First-principles data

Compound; Space group; Theory; Remark; Result
CuGe; Imma; DFT (r2SCAN); -; energy of formation 0.13 eV/atom
amorphous SiO2/HfO2 stack with an oxide layer whose cations are 75% dysprosium and 25% tantalum; -; DFT (r2SCAN); a learned potential made the glass; "threshold shift -0.302 V; added thickness 2.72 Å; energy per cation from its crystalline oxide -0.086 eV"
Pbam PbZrO3(100) on Immm LiC(101); -; r2SCAN+rVV10; -; "work of separation 0.604 J/m²; shortest distance across 1.83 Å; interface dipole 0.562 eV"
film of SrPd5(10-10) on CaO(100); -; r2SCAN+rVV10 with HSE06 band edges; this method failed a lab check: a barrier's change between two metals on one substrate; "electron barrier 3.32 eV; hole barrier 2.00 eV"
Si2C2H3Cl5; P-1; hybrid DFT (HSE06); -; calculated least direct gap 6.47 eV
BiOI/GaTe vdW heterojunction; -; r2SCAN+rVV10 with HSE06 band edges; -; electron barrier from the lower sheet into the upper -1.29 eV
ErSi on AlGaSb2(110); -; DFT (r2SCAN); -; interface energy 0.293 J/m²
HgIn(01-12)/Fe4N(100) junction; -; r2SCAN+rVV10; -; "work of separation 2.55 J/m²; shortest distance across 2.58 Å; contact potential -0.116 eV"
P4/nmm TaMoN(001) on I-42d MgGeP2(110); -; r2SCAN+rVV10 with HSE06 band edges; this method failed a lab check: a barrier's change between two metals on one substrate; "electron barrier 1.48 eV; hole barrier 0.610 eV"
a-Hf0.6Ta0.4O1.6N0.4 in contact with 4H-SiC; -; dielectric-dependent PBE0; a learned potential made the glass; calculated insulator gap 4.42 eV
SrBi2O4(100)/Au2O3(010) heterojunction; -; r2SCAN+rVV10 with HSE06 band edges; -; "valence offset (film less substrate) -0.621 eV; conduction offset (film less substrate) 0.412 eV"
Pnna GeAsSe(001) on R-3c RhF3(01-12); -; r2SCAN+rVV10 with HSE06 band edges; -; "valence offset (film less substrate) 1.19 eV; conduction offset (film less substrate) 0.262 eV"
Sc2Se3(001)/YAlO3(001) heterojunction; -; r2SCAN+rVV10 with HSE06 band edges; -; "valence offset (film less substrate) 3.45 eV; conduction offset (film less substrate) -2.65 eV"
TbTe(100)/cubic TaN(100) junction, lattice match 2; -; r2SCAN+rVV10; -; "work of separation 1.17 J/m²; shortest distance across 2.29 Å; contact potential 0.153 eV"
ZnTe(110)/CdZnTe2(112) [zincblende (110)] junction; -; r2SCAN+rVV10; -; "work of separation 0.830 J/m²; shortest distance across 2.64 Å; interface dipole 0.0178 eV"
ScOBr on HfS2; -; r2SCAN+rVV10 with HSE06 band edges; this method failed a lab check: barrier for holes; hole barrier from the lower sheet into the upper 1.21 eV
TbHg(110)/YNbO4(010) junction; -; r2SCAN+rVV10; this method failed a lab check: work of separation; work of separation 1.19 J/m²
SrO2(001)/hexagonal MoTe2(0001) junction; -; r2SCAN+rVV10; -; "work of separation 0.372 J/m²; shortest distance across 3.04 Å; interface dipole -0.215 eV"
MoSTe on PtSSe; -; r2SCAN+rVV10 with HSE06 band edges; -; electron barrier from the lower sheet into the upper 0.544 eV
ScPt3(100)/CoAl2O4(100) junction; -; r2SCAN+rVV10; this method failed a lab check: work of separation; work of separation 2.86 J/m²
LiCu3; I4/mmm; DFT (r2SCAN); -; energy of formation 0.00 eV/atom
film of NbO(110) on cubic LaAlO3(110); -; r2SCAN+rVV10 with HSE06 band edges; this method failed a lab check: a barrier's change between two metals on one substrate; "electron barrier 0.613 eV; hole barrier 4.26 eV"
P4/nmm LiOH(001) on F-43m LiZnN(110), fit 2; -; r2SCAN+rVV10; -; "work of separation 0.685 J/m²; shortest distance across 1.52 Å; interface dipole -2.19 eV"
cubic ZrO2(110)/triclinic HfZrO4(001) [baddeleyite (001)] heterojunction; -; r2SCAN+rVV10 with HSE06 band edges; -; "valence offset (film less substrate) 0.0393 eV; conduction offset (film less substrate) -0.334 eV"